C₅H₃I₂N [No. 42], +1.5% axial strain along [100] at fixed cross-section; LAK; computed smallest direct gap: 3.796 eV